Calculations on 2H-tantalum disulfide with r2SCAN+rVV10 yield a −ΔE_rxn for O2 uptake of 6.20 eV per molecule and an O2 uptake by weight in the first reaction step of 5.4 %.
Calculations on the potassium gold arsenide K5AuAs2 in P6_3/mmc, #194 with r2SCAN+rVV10 yield a −ΔE_rxn for O2 uptake of 6.91 eV per molecule and an O2 uptake by weight in the first reaction step of 8.9 %.
Calculations on the sodium barium arsenide NaBaAs in P4/nmm, #129 with r2SCAN+rVV10 (remark: the crystal is unstable) yield a −ΔE_rxn for O2 uptake of 7.43 eV per molecule.
Calculations on the silver gold selenide AgAuSe3 in C2/c, #15 with r2SCAN+rVV10 (remark: the crystal is unstable) yield a −ΔE_rxn for O2 uptake of 3.11 eV per molecule.
With r2SCAN+rVV10, we obtain for the lithium mercury sulfide Li8Hg3S6 in C2, #5 (species: O2) a −ΔE_rxn for O2 uptake of 4.99 eV per molecule and an O2 uptake by weight in the first reaction step of 30.1 %.
Calculations on orthorhombic germanium monosulfide with r2SCAN+rVV10 (remark: the crystal is unstable) yield a −ΔE_rxn for O2 uptake of 5.79 eV per molecule.
Calculations on the platinum ruthenium telluride PtRuTe4 in P2/m, #10 with r²SCAN (remark: the crystal is unstable) yield a −ΔE_rxn for O2 uptake of 3.23 eV per molecule.
Calculations on hexagonal indium nitride with r²SCAN yield a −ΔE_rxn for O2 uptake of 5.92 eV per molecule and an O2 uptake by weight in the first reaction step of 18.6 %.
With r2SCAN+rVV10, we obtain for the potassium nickel arsenide K2NiAs2 in Cmcm, #63 a −ΔE_rxn for O2 uptake of 6.58 eV per molecule and an O2 uptake by weight in the first reaction step of 4.2 %.
Calculations on CdAs2Te2 in C222_1, #20 with r²SCAN (remark: the crystal is unstable) yield a −ΔE_rxn for O2 uptake of 4.62 eV per molecule.
Calculations on the cesium gold selenide CsAu3Se2 in P-3m1, #164 with r2SCAN+rVV10 yield a −ΔE_rxn for O2 uptake of 3.10 eV per molecule and an O2 uptake by weight in the first reaction step of 2.7 %.
With r2SCAN+rVV10, we obtain for lanthanum tritelluride in Cmcm, #63 a −ΔE_rxn for O2 uptake of 6.67 eV per molecule and an O2 uptake by weight in the first reaction step of 3.1 %.